a free-standing (-101) film of 8 cation layers cut from monoclinic (P21/c) HfO2 (with 3 × (O replaced by NH) on each face per 35 Å² cell) was studied in r2SCAN+rVV10 (remark: not checked against measurements; sensitive to the arrangement of H), where its magnitude of the difference between its faces' vacuum levels equals 0.01 eV and its change in ionisation energy from the bare film (from the bulk band edge, mean of both faces) equals -1.61 eV.
Within r2SCAN+rVV10, a free-standing (001) slab of tetragonal (P42/nmc) Hf₀.₅Zr₀.₅O₂ with 6 cation layers (orientation referred to a 3.6 Å × 3.6 Å × 5.2 Å cell, cation planes alternately Hf and Zr, 1 surface O replaced 1:1 with NH per 26 Å² on each face) (remark: not checked against measurements; sensitive to the arrangement of H) is found to have a magnitude of the difference between its faces' vacuum levels of 0.00 eV and a change in ionisation energy from the bare film (from the bulk band edge, mean of both faces) of -1.00 eV.
a free-standing (110) slab of tetragonal (P42/nmc) ZrO₂ with 2 cation layers (indexed with a = 3.6 Å, b = 3.6 Å, c = 5.2 Å, coverage of 2 H₂O per 26 Å² on each surface) was studied in HSE06 on r2SCAN+rVV10 geometries (remark: not checked against measurements; sensitive to the arrangement of H), where its magnitude of the difference between its faces' vacuum levels equals 0.01 eV.